When a gallium-on-zinc substitution paired with a sodium-on-zinc substitution (GaZn–NaZn) in OZn (charge 0, C1 symmetry, local vibrational mode: the 3rd highest of 3 found about its light atoms, mostly of atoms other than the defect's Na) is calculated with HSE06 at r2SCAN's lattice (remark: its lab check passed, but had no case like this; the defect has a further local mode, which wasn't calculated; may lie within the host's longitudinal optical band), the harmonic frequency is 607 cm-1.
We ran DFT (r2SCAN) on phosphorus on the indium site paired with a sulfur-on-phosphorus substitution (PIn–SP) in InP (charge +1, C3v symmetry, local vibrational mode: the highest of 6 found about its light atoms, 2-fold degenerate) (remark: further local modes may be missing) and found that its harmonic frequency is 387 cm-1 and its harmonic wavenumber for a supercell of 64 lattice sites with single-k-point sampling is 387 cm-1.
When a loss peak (mostly the O-H stretch of hydrogen-bonded OH bonded to Ru and Si) in the infrared difference spectrum (after less before, reacting groups only, field normal to the surface, 20 cm-1 line width) of the step O-H* + O-Ru(EtCp)* → (O)2Ru* + EtCpH (earlier: Ru(EtCp)(dmpd) binds at O-H and loses dmpd as Hdmpd; dmpd = 2,4-dimethylpentadienyl) on amorphous SiO<sub>2</sub> with 4.1 OH/nm² (1.5 nm² surface cell) is calculated with r2SCAN+rVV10 (remark: such values missed their lab check in r2SCAN+rVV10; one small patch, and a learned potential made the glass; the product may have lower forms), the harmonic vibrational frequency is 3409 cm-1.
We ran DFT (PBEsol) on the band of the Si-N stretch of NH2 bonded to Si (one mode per cell) at the reacting site after the step N-H* + N-HfCl3* → (N)2HfCl2* + HCl (earlier: HfCl4 binds at N-H and loses Cl as HCl) on β-Si3N4(0001) with 6.0 NH2 and 6.0 NH per nm² (1.5 nm² cell) (remark: such values missed their lab check in r2SCAN+rVV10; another conformer than in r2SCAN+rVV10; the product may have lower forms) and found that its harmonic vibrational frequency is 887 cm-1.
We ran DFT (r2SCAN) on a boron-on-silicon substitution paired with a scandium-on-silicon substitution (BSi–ScSi) in 4H-CSi (space group P6<sub>3</sub>mc, no. 186) (4H polytype, charge 0, C1 symmetry, local vibrational mode: the 3rd highest of 3, mostly of atoms other than the defect's B, in a phonon gap) (remark: its lab check passed, but had no case like this) and found that its harmonic frequency is 670 cm-1, its ω<sub>harm</sub> (defect B: ¹¹B → ¹⁰B) is 671 cm-1 and its harmonic vibrational frequency with carbon-13 substituted for carbon-12 at a neighbouring site 1.84 Å from the defect's boron atom is 659 cm-1.
When the band of the bend of OH bonded to two Hf (the 2nd highest in wavenumber of 4 such; one mode per cell) at the reacting site after the step O-H* + O-HfCl3* → (O)2HfCl2* + HCl (earlier: HfCl4 binds at O-H and loses Cl as HCl; one surface proton had also moved) on OH-terminated monoclinic HfO<sub>2</sub>(001) (7.6 bridging OH nm⁻²) (1.1 nm² surface cell) is calculated with rev-vdW-DF2 (remark: such values missed their lab check in r2SCAN+rVV10; the product may have lower forms), the harmonic vibrational frequency is 793 cm-1.
When a boron-on-germanium substitution paired with an antimony-on-silicon substitution (BGe–SbSi) in zinc-blende Si<sub>0.5</sub>Ge<sub>0.5</sub> (space group F-43m, no. 216) (an ordered alloy, charge 0, C3v symmetry, local vibrational mode: the 3rd highest of 3, 2-fold degenerate, in a phonon gap) is calculated with PBEsol at r2SCAN's lattice (remark: its lab check passed, but had no case like this), the harmonic wavenumber for a supercell of 64 lattice sites with single-k-point sampling is 281 cm-1.
We ran r2SCAN+rVV10 on the band of the symmetric Co-Mo stretch of Mo bonded to Cl, four Co and two O (mixed with the motion of the slab's own bonds; one mode per cell) at the reacting site after the step MoO2Cl2 → MoO2Cl* + Cl* on clean Co(0001) (0.8 nm² surface cell) (remark: such values missed their lab check in r2SCAN+rVV10; the product may have lower forms; less sure, as it couples to atoms that were held) and found that its harmonic vibrational frequency is 306 cm-1.
When the band of the twist of CH2 bonded to C and three Ru (mixed with the rock of CH3 bonded to C; 2 modes per cell) at the reacting site after the step ZnEt* → Zn* + Et* (earlier: ZnEt2 dissociates at its bond to Et) on clean Ru(0001) (1.0 nm² surface cell) is calculated with DFT (PBEsol) (remark: such values missed their lab check in r2SCAN+rVV10; the product may have lower forms), the intensity-weighted mean harmonic frequency is 1369 cm-1.
When the band of the bend of OH bonded to Hf and Zr (mixed with the Hf-O stretch of OH bonded to Hf and Zr; the lower in wavenumber of 2 such; one mode per cell) at the reacting site after the step O-H* + HfCl4 → O-HfCl3* + HCl on OH-terminated monoclinic ZrO<sub>2</sub>(-111) (4.5 bridging OH nm⁻²) (1.3 nm² surface cell) is calculated with rev-vdW-DF2 (remark: such values missed their lab check in r2SCAN+rVV10; the product may have lower forms), the harmonic vibrational frequency is 473 cm-1.
We ran HSE06 at r2SCAN's lattice on a nitrogen-on-oxygen substitution paired with a silicon-on-yttrium substitution (NO–SiY) in cubic O<sub>3</sub>Y<sub>2</sub> (space group Ia-3, no. 206) (charge +2, C1 symmetry, local vibrational mode: the highest of 5, shared by the defect's Si and N) (remark: its lab check passed, but had no case like this) and found that its harmonic frequency is 889 cm-1.
We ran rev-vdW-DF2 on the band of the rock of CH2 bonded to two C (mixed with the rock of CH3 bonded to C; one mode per cell) at the reacting site after the step O-H* + Ru(EtCp)2 → O-Ru(EtCp)* + EtCpH on hydroxylated α-Al<sub>2</sub>O<sub>3</sub>(0001) surface with 15.3 bridging OH groups per nm² (1.4 nm² surface cell) (remark: such values missed their lab check in r2SCAN+rVV10; the product may have lower forms) and found that its harmonic vibrational frequency is 766 cm-1.
When Fe on Ga's site next to interstitial Be in wurtzite GaN (space group P63mc) (charge +1, Cs symmetry, local vibrational mode: the 7th highest of 7, in a phonon gap) is calculated with DFT (r2SCAN) (remark: its lab check passed, but had no case like this), the harmonic frequency is 435 cm-1 and the mode wavenumber in the harmonic approximation (one N 1.79 Å from the defect's Be labelled as ¹⁵N rather than ¹⁴N) is 430 cm-1.
We ran DFT (PBEsol) on the band of the wag of CH2 bonded to C and N (mixed with the umbrella of CH3 bonded to C; 2 modes per cell) at the reacting site before the step O-SiH2(NEt2)* + H2O → O-SiH2(OH)* + HNEt2 (earlier: SiH2(NEt2)2 binds at O-H and loses NEt2 as HNEt2) on amorphous InGaZnO<sub>4</sub> with 6.9 OH/nm² (1.2 nm² surface cell) (remark: such values missed their lab check in r2SCAN+rVV10; one small patch, and a learned potential made the glass) and found that its intensity-weighted mean harmonic frequency is 1341 cm-1.
When a boron-on-gallium substitution paired with a zinc-on-gallium substitution (BGa–ZnGa) in AsGa (charge -1, Cs symmetry, local vibrational mode: the highest of 3) is calculated with RPBE at r2SCAN's lattice, the harmonic wavenumber for a supercell of 64 lattice sites with single-k-point sampling is 540 cm-1.
We ran r2SCAN+rVV10 on the band of the up-and-down vibration of H bonded to three Mo (mixed with the in-plane vibration of H bonded to three Mo; one mode per cell) at the reacting site after the step aniline → NHPh* + H* (aniline dissociates at a bond to H) on clean Mo(110) (1.1 nm² surface cell) (remark: such values missed their lab check in r2SCAN+rVV10; the product may have lower forms) and found that its harmonic vibrational frequency is 1151 cm-1 and its harmonic frequency with H replaced by D is 814 cm-1.
When the band of the rock of CH3 bonded to O (4 modes per cell) at the reacting site after the step Si-H* + SiPh(OMe)3 → Si-SiPh(OMe)2* + MeOH on Si(100)-(2×1) with the dangling bond of each dimer atom saturated by H (1.2 nm² surface cell) is calculated with rev-vdW-DF2 (remark: the product may have lower forms), the intensity-weighted mean harmonic frequency is 1159 cm-1.
When La on Zr's site next to N on O's site in HfZrO4 (space group Pc) (polar orthorhombic phase, Hf and Zr in alternate (001) planes, charge +2, at a 3-fold site of O, C1 symmetry, local vibrational mode: the only one) is calculated with HSE06 at r2SCAN's lattice (remark: its lab check passed, but had no case like this), the harmonic frequency is 998 cm-1.
We ran DFT (r2SCAN) on a beryllium-on-aluminum substitution paired with a germanium-on-aluminum substitution (BeAl–GeAl) in AlN (charge +1, C1 symmetry, local vibrational mode: the only one, in a phonon gap) (remark: its lab check passed, but had no case like this) and found that its harmonic frequency is 595 cm-1.
When the band of the Ge-H stretch of GeH bonded to three Ge (4 modes per cell) at the reacting site after the step Ge-H* + MoO2Cl2 → Ge-MoO2Cl* + HCl on Ge(111) with 100% of its topmost atoms present as Ge–H (one H each) (1.2 nm² surface cell) is calculated with r2SCAN+rVV10 (remark: the product may have lower forms), the intensity-weighted mean harmonic frequency is 2070 cm-1, the ν<sub>anh</sub> (Morse estimate) is 1991 cm-1 and the harmonic frequency with H replaced by D is 1473 cm-1.
When the band of the umbrella of CH3 bonded to Pt (the higher in wavenumber of 2 such; one mode per cell) at the reacting site after the step Pt(MeCp)Me3 → C9H15Pt* + H* (Pt(MeCp)Me3 dissociates at a C-H bond of the ring's methyl) on clean Ir(111) (1.0 nm² surface cell) is calculated with r2SCAN+rVV10 (remark: such values missed their lab check in r2SCAN+rVV10; the product may have lower forms), the harmonic vibrational frequency is 1272 cm-1 and the harmonic frequency with H replaced by D is 974 cm-1.